Calculated properties

the Σ51 (117)[1-10] symmetric tilt grain boundary in CsCl-type RuAl was studied in LDA + Landauer transport (remark: the same calculation in r2SCAN missed its lab check on pure metals' clean boundaries; its magnetic state is unsure), where its spin-resolved specific resistance (spin up) equals 1.18 fΩ m² and its RA_↓ equals 1.18 fΩ m². Within r²SCAN + Landauer transport, the Σ51 (551)[1-10] symmetric tilt grain boundary in rock-salt TiN (remark: this method missed its lab check on pure metals' clean boundaries; may not be converged) is found to have a spin-resolved specific resistance (spin up) of 0.940 fΩ m² and a RA_↓ of 1.09 fΩ m². Within PBEsol + Landauer transport, the Co-doped Σ13 (431)[-111] symmetric tilt GB in fcc Cu (Cu-site substitution, solute areal density 3.07 nm⁻²) (remark: the same calculation in r2SCAN missed its lab check on pure metals' clean boundaries; the functionals differ widely on the added resistance; what a magnetic solute adds depends strongly on the functional; may not be converged) is found to have a spin-resolved specific resistance (spin up) of 0.353 fΩ m² and a RA_↓ of 1.80 fΩ m². Mn at the symmetric (10-12)[1-210] tilt GB in Ru (hcp) (Ru-site substitution, solute areal density 2.92 nm⁻²) was studied in LDA + Landauer transport (remark: the same calculation in r2SCAN missed its lab check on pure metals' clean boundaries; what a magnetic solute adds depends strongly on the functional; the functionals differ on the solute's moment; may not be converged; its magnetic state is unsure), where its spin-resolved specific resistance (spin up) equals 1.03 fΩ m² and its RA_↓ equals 1.03 fΩ m². Mn at the symmetric Σ5 (310)[001] tilt GB in Mo (bcc) (Mo-site substitution, solute areal density 1.27 nm⁻²) was studied in LDA + Landauer transport (remark: the same calculation in r2SCAN missed its lab check on pure metals' clean boundaries; the functionals differ widely on the added resistance; what a magnetic solute adds depends strongly on the functional; the functionals differ on the solute's moment; may not be converged), where its spin-resolved specific resistance (spin up) equals 1.40 fΩ m² and its RA_↓ equals 1.26 fΩ m². Mn_Ni at the Σ5(310)[001] STGB in NiAl (CsCl structure) (with 3.86 solute atoms per square nanometre) was studied in PBEsol + Landauer transport (remark: the same calculation in r2SCAN missed its lab check on pure metals' clean boundaries; what a magnetic solute adds depends strongly on the functional; may not be converged), where its spin-resolved specific resistance (spin up) equals 1.22 fΩ m² and its RA_↓ equals 2.17 fΩ m². Within LDA + Landauer transport, the fcc Cu(001) / Ru-terminated CsCl-type RuAl(001) junction (listed from the bottom up, matched at 13:10 surface cells, strained by up to 1.7%, each crystal's close-packed rows turned from the last one's by 15°) (remark: the same calculation in r2SCAN missed its lab check on sharp joins of pure metals; an idealized interface; its magnetic state is unsure; a layer is distorted or partly rebuilt; a lower structure may exist) is found to have a spin-resolved specific resistance (spin up) of 2.13 fΩ m² and a RA_↓ of 2.13 fΩ m². the fluorite CoSi2 Σ11 (113)[1-10] symmetric tilt boundary with Mn replacing Si (with 2.13 solute atoms per square nanometre) was studied in r²SCAN + Landauer transport (remark: this method missed its lab check on pure metals' clean boundaries; what a magnetic solute adds depends strongly on the functional; may not be converged), where its spin-resolved specific resistance (spin up) equals 2.75 fΩ m² and its RA_↓ equals 3.13 fΩ m².